compound & space group & theory & average DOS within approximately ±0.2 eV of the Fermi level [states/eV per atom] & spin polarisation in the vicinity of the Fermi level [%] & polycrystalline shear modulus in the Voigt-Reuss-Hill approximation [GPa] & Young's modulus E in the Hill approximation [GPa] & maximum spin magnetic moment on a single atom [μ_B] & Poisson's ratio (Hill) \\
\hline
intermetallic Co$_{5}$Pt$_{2}$ & C2/m & DFT (PBEsol) & 1.010 & -68.01 & 106.0 & 278.4 & 1.766 & 0.313 \\